DFT results

Rh(cyclo-C(CH₂)CHCHCHCH)* → Rh* + cyclo-C(CH₂)CHCHCHCH* on Rh(111) by harmonic transition-state theory on rev-vdW-DF2 (remark: this method missed its lab check on barriers; an adsorbate's ring lies on the surface, and has nearly left its metal; the saddle has no imaginary mode on a rigid slab) → base-10 logarithm of the forward reaction rate constant in s⁻¹ at 200 °C 8.7, base-10 logarithm of the forward reaction rate constant in s⁻¹ at 300 °C 9.5, base-10 logarithm of the forward reaction rate constant in s⁻¹ at 400 °C 10.0
the reaction CHCHCHCHCCH* → CHCHCCHCCH* + H* on Ir(100) by harmonic transition-state theory on optB88-vdW//rev-vdW-DF2 (remark: the same calculation in rev-vdW-DF2 missed its lab check on barriers) → base-10 logarithm of the forward reaction rate constant in s⁻¹ at 200 °C 6.6, base-10 logarithm of the forward reaction rate constant in s⁻¹ at 300 °C 7.8, base-10 logarithm of the forward reaction rate constant in s⁻¹ at 400 °C 8.7, common logarithm of the rate constant of the back reaction in s⁻¹ per site, at 300 °C and unit coverages 6.0